DFT results

[HISS] Si dangling bond (backed by two O and one Si) with added SH near the interface of SiO2 on Si(110), 1.4 Å into the a-SiO2 from interface 1 (remark: one site in one model; the site was built around H, so may be tight; a lower structure may be missing; not checked against measurements): passivation reaction energy (negative if exothermic) exchanging atoms with orthorhombic S8 and H2 molecules (Fermi level at mid-gap of Si) = -1.75 eV, reaction energy for passivation by H2S with release of 1/2 H2 (EF at Si mid-gap, negative = exothermic) = -1.25 eV
[HSE] an O vacancy with added SH near the interface of amorphous Al2O3 on amorphous InGaZnO4, 0.6 Å into the amorphous Al2O3 from interface 1 (remark: one site in one model; a lower structure may be missing; the passivant doesn't stay bonded at the defect; not checked against measurements): passivation reaction energy (negative if exothermic) exchanging atoms with orthorhombic S8 and H2 molecules (Fermi level at mid-gap of amorphous InGaZnO4) = 0.83 eV, passivation reaction energy with H2S as source and 1/2 H2 as by-product, EF at mid-gap of amorphous InGaZnO4 (negative if exothermic) = 1.26 eV